Calculated properties

Q: What does rVV10 give for a copper-for-hafnium substitution (Cu_Hf) in hafnium triselenide (P21/m) (on 1 of 8 sublattice sites)?
A: The density of states within about 0.4 eV of the Fermi level is 0.297 states/eV per atom.

Task: estimate the r2SCAN+rVV10 result for a neutral Co-on-Pd antisite (next to 4 Fe, 6 Ni and 2 Pd) in Fe3CoPd2Ni6 (Pm) (24-atom cell).
Answer: density of states within about 0.4 eV of the Fermi level 0.557 states/eV per atom, spin polarisation near the Fermi level -49.20 %, net spin moment of the cell 33.97 μB and largest spin moment on one atom 3.252 μB

Q: What does PBEsol give for a sulfur-for-nitrogen substitution (S_N) (site 7 of 8) in Mo5Cr3N8 (P3m1) (doped with 12.5% sulfur)?
A: The density of states within about 0.4 eV of the Fermi level is 0.604 states/eV per atom.

Q: What does HSE06 give for Zr3TaWC5 (R3m)?
A: The density of states within about 0.4 eV of the Fermi level is 0.205 states/eV per atom.

Task: estimate the PBEsol result for a tantalum-for-titanium substitution (Ta_Ti) in Ti2ZnSn (I4/mmm) (on 1 of 18 sublattice sites).
Answer: density of states within about 0.4 eV of the Fermi level 0.756 states/eV per atom

Task: estimate the LDA result for V2ZnN (R-3m).
Answer: density of states within about 0.4 eV of the Fermi level 0.709 states/eV per atom

Q: What does LDA give for the neutral chromium vacancy (V_Cr) (site 1 of 2) in SrYCr2O8 (I-4m2) (36-atom supercell)?
A: The density of states within about 0.4 eV of the Fermi level is 0.217 states/eV per atom, the spin polarisation near the Fermi level is -47.08 %, the net spin moment of the cell is 1.458 μB and the largest spin moment on one atom is 0.554 μB.

Task: estimate the r2SCAN+D3(BJ)-ATM result for the neutral tin vacancy (V_Sn) (site 4 of 8) in Au3Cu4InSn8 (P3m1) (48-atom supercell).
Answer: density of states within about 0.4 eV of the Fermi level 0.389 states/eV per atom

Task: estimate the HISS result for neutral interstitial germanium (Ge_i) in CaRh2Ge2 (I4/mmm) (25-atom supercell).
Answer: density of states within about 0.4 eV of the Fermi level 0.295 states/eV per atom

Q: What does PBEsol give for a nickel-for-cobalt substitution (Ni_Co) in Co3CuS8 (R-3) (on 1 of 6 sublattice sites)?
A: The density of states within about 0.4 eV of the Fermi level is 0.560 states/eV per atom, the spin polarisation near the Fermi level is -5.03 % and the largest spin moment on one atom is 0.463 μB.

Task: estimate the vdW-DF3-opt1 result for Ba substituting for La in La2Pt4AlGe3 (P-4m2) (1 in 8).
Answer: density of states within about 0.4 eV of the Fermi level 0.557 states/eV per atom

Task: estimate the r2SCAN result for ZrNi2In5 (C2/m).
Answer: density of states within about 0.4 eV of the Fermi level 0.352 states/eV per atom

Task: estimate the HSE12s+SOC result for a silicon-for-germanium substitution (Si_Ge) (site 1 of 2) in La8Ge5Bi (I-4) (on 1 of 10 sublattice sites).
Answer: density of states within about 0.4 eV of the Fermi level 0.520 states/eV per atom

Task: estimate the mBEEF result for SrMgAgAl2 (Imm2).
Answer: density of states within about 0.4 eV of the Fermi level 0.445 states/eV per atom

Task: estimate the HISS result for a lead-for-aluminum substitution (Pb_Al) in Fr2AlSb2 (C2/c) (on 1 of 6 sublattice sites) (remark: doubtful: the average over energy may be far from the value at the Fermi level itself, and can even change the other way).
Answer: density of states within about 0.4 eV of the Fermi level 0.649 states/eV per atom

Q: What does PBEsol give for Ni4GeSi3 (Cmc21)?
A: The density of states within about 0.4 eV of the Fermi level is 0.283 states/eV per atom.

Q: What does r2SCAN+SOC give for a neutral In-on-As antisite (next to 3 Ga and 1 In) in InGa3N2As2 (Pm) (32-atom cell)?
A: The density of states within about 0.4 eV of the Fermi level is 0.160 states/eV per atom.

Task: estimate the HSE12 result for L12 CoPt3.
Answer: density of states within about 0.4 eV of the Fermi level 0.471 states/eV per atom, spin polarisation near the Fermi level 1.88 % and largest spin moment on one atom 2.512 μB
Experiment gives it an ordered moment of 1.64 μB (Cu3Au type, for Co, atomically ordered).

Task: estimate the vdW-DF-cx result for a selenium-for-sulfur substitution (Se_S) in Sc4SbS2 (P21/m) (on 1 of 8 sublattice sites).
Answer: density of states within about 0.4 eV of the Fermi level 0.609 states/eV per atom

Q: What does rev-vdW-DF2 give for a cadmium-for-magnesium substitution (Cd_Mg) (next to 4 Ir and 10 Mg) in Mg6Ir2Ag (P-3m1) (on 1 of 24 sublattice sites)?
A: The density of states within about 0.4 eV of the Fermi level is 0.382 states/eV per atom.

Q: What does r2SCAN give for YNiIn (P-62m)?
A: The density of states within about 0.4 eV of the Fermi level is 0.673 states/eV per atom.

Q: What does optPBE-vdW give for the neutral hafnium vacancy (V_Hf) in HfTiMoCu (P4mm) (32-atom supercell)?
A: The density of states within about 0.4 eV of the Fermi level is 0.931 states/eV per atom.

Task: estimate the LDA result for the neutral indium vacancy (V_In) (next to 3 Ag, 12 Cu and 1 In) in AgCu8In3 (Cm) (36-atom supercell).
Answer: density of states within about 0.4 eV of the Fermi level 0.354 states/eV per atom

Task: estimate the r2SCAN result for W substituting for Nb (site 1 of 4) in Ta2Nb4As3P3 (Cm) (1 in 12).
Answer: density of states within about 0.4 eV of the Fermi level 0.248 states/eV per atom

Task: estimate the r2SCAN result for SrRh2SiAs (I4mm).
Answer: density of states within about 0.4 eV of the Fermi level 0.510 states/eV per atom

Q: What does MS-B86bl give for a neutral Sb vacancy (5-fold site) in Sr2Pd4SnSb3 (P-4m2) (30-atom cell)?
A: The density of states within about 0.4 eV of the Fermi level is 0.451 states/eV per atom.

Q: What does r2SCAN give for Sc8Ni6InSn (P2/m)?
A: The density of states within about 0.4 eV of the Fermi level is 0.641 states/eV per atom.

Q: What does vdW-DF give for LaAg2Al2 (P4/nmm)?
A: The density of states within about 0.4 eV of the Fermi level is 0.636 states/eV per atom.

Q: What does HSEsol give for a neutral Sn vacancy (site 1 of 3) in Ni2InSn (Pmm2) (24-atom cell)?
A: The density of states within about 0.4 eV of the Fermi level is 0.390 states/eV per atom.

Q: What does r2SCAN+SOC give for a neutral carbon interstitial (C_i) in palladium ditelluride (Pnma) (24-atom supercell)?
A: The density of states within about 0.4 eV of the Fermi level is 0.418 states/eV per atom.

Task: estimate the HISS result for a neutral silicon-on-iron antisite defect (Si_Fe) in Fe2Co5Si (Pbam) (32-atom supercell).
Answer: density of states within about 0.4 eV of the Fermi level 0.245 states/eV per atom, spin polarisation near the Fermi level -11.04 %, net spin moment of the cell 54.43 μB and largest spin moment on one atom 3.370 μB

Task: estimate the MGGAC result for the neutral palladium vacancy (V_Pd) in Pd2AuZn6 (P-62m) (27-atom supercell).
Answer: density of states within about 0.4 eV of the Fermi level 0.314 states/eV per atom